DFT results

| crystal | case | functional | remark | result |
|---|---|---|---|---|
| acidic hydrolysis of Si(NH2)2(OH)-OSiH3 (a SiON cluster model) at the Si-O bond by H3O⁺ in aqueous solution | 3 extra explicit H2O, [etchant] = 1 M, associative pathway | ωB97M-V/C-PCM//B3LYP-D4 | this method missed its lab check; the change with temperature is unreliable; probably overstates the barrier, as another protonated group would leave first | decadic logarithm of the Eyring–Polanyi rate per bond in s⁻¹ at 80 °C with etchant at 1 mol dm⁻³ 2.7; decadic logarithm of the Eyring–Polanyi rate per bond in s⁻¹ at 160 °C with etchant at 1 mol dm⁻³ 4.2 |
| Mn on W's site beside an adatom of H in free-standing monolayer 2H-WS2 | - | HSE06 | a hybrid suits the metal reservoir poorly; not checked against measurements | formation energy when neutral (from α-Mn, H2 gas and bcc W) 2.89 eV |
| bcc W(110)/N-terminated rocksalt TaN(111)/bcc W(110) heterostructure with a TaN thickness of 7 atomic planes | bottom-to-top order, 6:5:6 commensurate interface supercell (surface cells per layer), max. strain 1.3%, layer-to-layer twist of close-packed rows 19°, then 19° | LAK + Landauer transport | the same calculation in r2SCAN missed its lab check on sharp joins of pure metals; an idealized interface; a lower structure may exist | Sharvin-corrected specific resistance 4.39 fΩ m²; R̄ 76.0 %; conductance per area from the Landauer formula 0.1732 ×10¹⁵ S/m² |
| H at the Σ5 (310)[001] symmetric tilt grain boundary in fcc Ir | interstitial, 1.07 solute atoms per nm² | PBEsol + Landauer transport | the same calculation in r2SCAN missed its lab check on pure metals' clean boundaries; may not be converged | segregation-induced change in GB specific resistance 0.006 fΩ m²; Sharvin-corrected specific resistance 0.790 fΩ m²; R̄ 61.9 %; conductance per area from the Landauer formula 0.7835 ×10¹⁵ S/m² |
| clean (010)-oriented NiSi surface (Pnma convention, b shorter than a and c) | surface Ni atom (bonded to 4 Si, and to Se of the adsorbate; 0.1 Å above the adsorbate-free surface's top heavy atom) beside reacted H2Se (split into Se (on Ni and Si) and 2 × H (on Si)), at a coverage of 0.89/nm² | r²SCAN ΔSCF on r²SCAN+rVV10 geometries | its lab check passed, but had no case like this; the thin slab distorts; the surface is metastable, as it has a lower form; its calibration, in a metal, may not carry over; other products may be lower | Ni 2p3/2 BE (vs. EF, one-point calibration to experiment) 853.00 eV |
| slab model of the antipolar orthorhombic Pbca Hf0.5Zr0.5O2 (010) surface (free-standing, 8 cation layers) | indexing cell: 10.0 × 5.2 × 5.1 Å, cation order: alternating Hf/Zr planes, adsorbates: none | r²SCAN+rVV10 | not checked against measurements | average metal–oxygen bond distance for O bonded to 2 cations on the side with the lower vacuum level 1.99 angstrom; ⟨q_Bader⟩ of O bound to 2 cations at the lower-E_vac surface -1.23 e; average metal–oxygen bond distance for O bonded to 3 cations on the side with the lower vacuum level 2.14 angstrom; ⟨q_Bader⟩ of O bound to 3 cations at the lower-E_vac surface -1.34 e |
| CH3NH2 on the (10-11) surface of ruthenium | - | detailed balance with unit sticking on RPBE//rev-vdW-DF2 | the same calculation in rev-vdW-DF2 missed its lab check on binding energies | lg(k_des/s⁻¹) at T = 200 °C 9.5; lg(k_des/s⁻¹) at T = 300 °C 10.6; lg(k_des/s⁻¹) at T = 400 °C 11.4 |
| GaN(0001), with OH on three in four of the top Ga atoms and H2O on the rest, after adsorbing 5.7 HF per nm² | removal of one surface atom as GaF3(g), 1.05 nm² cell | HSE06//r²SCAN+rVV10 | not checked against measurements; a rebuilt layer, which a real surface needn't reach; an upper bound; the polar slab has an unscreened field; the starting surface has a lower form | minimum removal energy over the sites sampled, any ligands coming from the surface 3.05 eV |